Simulation summary

| Crystal | Symmetry | Functional | Remark | Result |
|---|---|---|---|---|
| NiAlCr$_4$S$_8$ | #216 | r2SCAN meta-GGA | - | volume per atom 17.3 A^3/atom |
| columbite-type NiV$_2$O$_6$ | #60 | r²SCAN+U | without LO-TO splitting | ω$_{max}$(Γ) 902 1/cm |
| Ag$_2$MgGeO$_4$ | #82 | r2SCAN meta-GGA | - | n$_o$ 2.048; index of refraction for c-polarized light 2.000 |
| Sc$_2$TeS$_2$ | #71 | r²SCAN+SOC | The undoped crystal's own electrons and holes change the coefficient by 10 μV/K or more up to 10¹⁸ per cm³ at 900 K, and the second set's often at heavier doping and lower temperature too. Those values hang on the gap, and on giving electrons and holes the same relaxation time. r2SCAN usually makes a gap too narrow. HSE06 gives these bands a gap of 1.43 eV | 600 K intrinsic carrier concentration 3.5e+15 cm^-3; 900 K intrinsic carrier concentration 1.9e+17 cm^-3 |